{"compound": "the gas-phase reaction ZnEt2 → ZnHEt + C2H4", "method": "transition-state theory on ωB97M(2)//PBE0-D3(BJ)", "remark": "not checked against measurements", "log10 k_uni (s⁻¹) in the high-pressure limit at 200 °C": -8.8, "log10 k_uni (s⁻¹) in the high-pressure limit at 300 °C": -5.1, "log10 k_uni (s⁻¹) in the high-pressure limit at 400 °C": -2.4}
{"compound": "gas-phase reaction Mo(OEt)6 → MoH(OEt)5 + MeCHO", "method": "transition-state theory on ωB97M-V//PBE0-D3(BJ)", "remark": "not checked against measurements", "log10 k_uni (s⁻¹) in the high-pressure limit at 200 °C": -6.7, "log10 k_uni (s⁻¹) in the high-pressure limit at 300 °C": -3.2, "log10 k_uni (s⁻¹) in the high-pressure limit at 400 °C": -0.7}
{"compound": "the gas-phase reaction RhHF2 → RhF + HF", "method": "transition-state theory on CCSD(T)//PBE0-D3(BJ)", "remark": "not checked against measurements; a large T1 diagnostic; the program warned about an electronic state", "log10 k_uni (s⁻¹) in the high-pressure limit at 200 °C": 8.1, "log10 k_uni (s⁻¹) in the high-pressure limit at 300 °C": 9.0, "log10 k_uni (s⁻¹) in the high-pressure limit at 400 °C": 9.7}
{"compound": "gas-phase reaction InH2(NHMe) → InH + MeNH2", "method": "transition-state theory on ωB97M(2)//PBE0-D3(BJ)", "remark": "not checked against measurements", "log10 k_uni (s⁻¹) in the high-pressure limit at 200 °C": -9.6, "log10 k_uni (s⁻¹) in the high-pressure limit at 300 °C": -5.6, "log10 k_uni (s⁻¹) in the high-pressure limit at 400 °C": -2.8}
{"compound": "gas-phase reaction SiH2Me2 → SiHMe + CH4", "method": "transition-state theory on ωB97M-V//PBE0-D3(BJ)", "remark": "not checked against measurements", "log10 k_uni (s⁻¹) in the high-pressure limit at 200 °C": -20.5, "log10 k_uni (s⁻¹) in the high-pressure limit at 300 °C": -14.4, "log10 k_uni (s⁻¹) in the high-pressure limit at 400 °C": -10.2}
{"compound": "gas-phase reaction Se(NMe2)2 → SeH(NMe2) + MeN=CH2", "method": "transition-state theory on ωB97M(2)//PBE0-D3(BJ)", "remark": "not checked against measurements", "log10 k_uni (s⁻¹) in the high-pressure limit at 200 °C": -9.0, "log10 k_uni (s⁻¹) in the high-pressure limit at 300 °C": -5.0, "log10 k_uni (s⁻¹) in the high-pressure limit at 400 °C": -2.1}
{"compound": "gas-phase reaction HfCp2(NMe2)2 → HfCp2H(NMe2) + MeN=CH2", "method": "transition-state theory on CCSD(T)//PBE0-D3(BJ)", "remark": "not checked against measurements", "log10 k_uni (s⁻¹) in the high-pressure limit at 200 °C": -11.4, "log10 k_uni (s⁻¹) in the high-pressure limit at 300 °C": -7.2, "log10 k_uni (s⁻¹) in the high-pressure limit at 400 °C": -4.2}
{"compound": "gas-phase reaction Sn(OiPr)4 → Sn(OH)(OiPr)3 + propene", "method": "transition-state theory on ωB97M(2)//PBE0-D3(BJ)", "remark": "not checked against measurements", "log10 k_uni (s⁻¹) in the high-pressure limit at 200 °C": -12.9, "log10 k_uni (s⁻¹) in the high-pressure limit at 300 °C": -8.1, "log10 k_uni (s⁻¹) in the high-pressure limit at 400 °C": -4.7}
{"compound": "gas-phase reaction Lu(NEtMe)3 → LuH(NEtMe)2 + MeN=CHMe", "method": "transition-state theory on r2SCAN-D4//PBE0-D3(BJ)", "remark": "not checked against measurements; the saddle lies below the separated products", "log10 k_uni (s⁻¹) in the high-pressure limit at 200 °C": 0.0, "log10 k_uni (s⁻¹) in the high-pressure limit at 300 °C": 3.6, "log10 k_uni (s⁻¹) in the high-pressure limit at 400 °C": 6.2}
{"compound": "the gas-phase reaction Si(tBu)(NMe2)3 → SiH(NMe2)3 + Me2C=CH2", "method": "transition-state theory on ωB97M-V//PBE0-D3(BJ)", "remark": "not checked against measurements", "log10 k_uni (s⁻¹) in the high-pressure limit at 200 °C": -27.4, "log10 k_uni (s⁻¹) in the high-pressure limit at 300 °C": -20.5, "log10 k_uni (s⁻¹) in the high-pressure limit at 400 °C": -15.6}
{"compound": "gas-phase reaction ZnCl(NHEt) → ZnCl(NH2) + C2H4", "method": "transition-state theory on r2SCAN-D4//PBE0-D3(BJ)", "remark": "not checked against measurements", "log10 k_uni (s⁻¹) in the high-pressure limit at 200 °C": -14.7, "log10 k_uni (s⁻¹) in the high-pressure limit at 300 °C": -9.8, "log10 k_uni (s⁻¹) in the high-pressure limit at 400 °C": -6.4}
{"compound": "gas-phase reaction Ti(NHtBu)(NMe2)3 → Ti(NH2)(NMe2)3 + Me2C=CH2", "method": "transition-state theory on r2SCAN-D4//PBE0-D3(BJ)", "remark": "not checked against measurements", "log10 k_uni (s⁻¹) in the high-pressure limit at 200 °C": -16.8, "log10 k_uni (s⁻¹) in the high-pressure limit at 300 °C": -11.6, "log10 k_uni (s⁻¹) in the high-pressure limit at 400 °C": -7.9}